Simulation summary

VCrMnGe (F-43m) by SCAN (remark: doubtful) => mean atomic volume 12.2 Å³ per atom
ZnCd4S4Se (P1), -1.5% strain applied along the [010] axis by Stillinger-Weber (force field) => mean atomic volume 24.2 Å³ per atom
CH3SiNO (Pnma), (001) biaxial strain, ε = +2% by rVV10 => calculated Eg 5.46 eV
Au4Sn2BiSb (P2) by DFT-LDA (remark: doubtful: it includes the strain energy of another functional's geometry) => energy relative to the ordered I4/mmm structure -0.697 meV/atom
AgRu (Pm-3m) by DFT-LDA (remark: doubtful: it includes the strain energy of another functional's geometry) => structural energy difference relative to the P4/mmm form 232.2 meV/atom
TaCu (Pm-3m) by DFT (r2SCAN) => crystal density 13.64 g/cm^3, mean distance to the closest neighbouring atom 2.684 angstrom, unit-cell parameter a 3.099 angstrom, average nearest-neighbor distance at the 8-coordinate Cu site 2.684 angstrom
ZnRhTe (F-43m), (110) biaxial strain, ε = -2.4% by PBEsol+DMFT => highest long-lived on-site d-electron moment in the paramagnetic (PM) phase 0.053 Bohr magnetons, instantaneous d-shell moment (maximum over sites) 1.063 Bohr magnetons, quasiparticle mass enhancement 1/Z 1.076
ZrTa3Zn2 (Fmm2) by DFT (PBEsol) => DOS near EF (about ±0.2 eV) 0.817 states/eV per atom